compound  space group  method  result
monoclinic Al<sub>2</sub>Te<sub>2</sub>O<sub>7</sub>  C2/c  DFT-r2SCAN  computed band gap 3.40 eV
trigonal Nb<sub>3</sub>TiLaBa<sub>4</sub>O<sub>15</sub>  P3m1  DFT-r2SCAN  effective mass of holes in the a–b plane 3.6 mₑ; m<sub>h</sub>* (∥ c) 8.0 mₑ
orthorhombic InAg<sub>2</sub>Ca<sub>6</sub>  Immm  DFT-r2SCAN  Ca 3d projected DOS at the Fermi level (states/eV per Ca atom) 0.53; Ag 4d projected DOS at the Fermi level (states/eV per Ag atom) 0.027; In 5s projected DOS at the Fermi level (states/eV per In atom) 0.016; In 5p projected DOS at the Fermi level (states/eV per In atom) 0.82
K4InO3  P-1  DFT-r2SCAN  electron mass 24° off the [1−11] direction 0.60 mₑ; electron effective mass m<sub>e</sub>* (22° off the b-axis) 0.71 mₑ; electron mass 16° off the [11−1] direction 1.2 mₑ
Ba2AuZn3Ge4  P-4m2  DFT-r2SCAN  λ<sub>dip</sub> (reflectance) 700 nm; reflectivity at the bottom of the spectral dip 44 %
orthorhombic HfSc<sub>4</sub>Y  Amm2  DFT-r2SCAN  plasma energy 2.66 eV; Fermi velocity v<sub>F</sub> (rms) 2.42 ×10⁵ m/s; resistivity–mean free path product (ρλ) 17.8 ×10⁻¹⁶ Ω m²; ω<sub>p</sub>,min 1.68 eV; maximum plasma energy ħω_p 3.42 eV; resistivity–mean free path product along the best axis 11.0 ×10⁻¹⁶ Ω m²
AgMnF₄·4H₂O  P2₁/m, No. 11  r2SCAN+U+rVV10  depth of the opposite-spin VBM below the overall VBM 0.01 eV; opposite-spin CBM relative to the overall CBM 2.28 eV
tetragonal Ru<sub>3</sub>Pu<sub>5</sub>  I4/mcm  DFT-r2SCAN  Pu–Ru nearest-neighbor distance 2.82 angstrom